Calculated properties

## orthorhombic (Pca2_1) Hf0.5Zr0.5O2(001) ferroelectric capacitor with N-terminated TiN(111) electrodes at zero bias, 8 cation planes thick, ordered alloy, rock-salt TiN strained to fit the film, abrupt single-domain model, polarization counted from cubic fluorite, with 1/2 H added for each outermost cation at its top interface, at the bottom electrode
TASK on r²SCAN+rVV10 geometries results
remark: the same calculation in r2SCAN+rVV10 missed its lab check; an electrode reconstructed; includes any change in the interface's bonding
electron barrier change ΔΦn upon polarization switching (away from the electrode minus toward it): -1.75 eV

## GaN (wurtzite), In content 16.7% of cation sites, (0001) film, in-plane biaxial strain -1%, a single quasi-random Ga40In8N48 configuration, best (lowest) unconstrained path found for reversing P in 48 f.u.
r²SCAN+rVV10 results
remark: not checked against measurements
activation barrier for ferroelectric switching: 123.6 meV per formula unit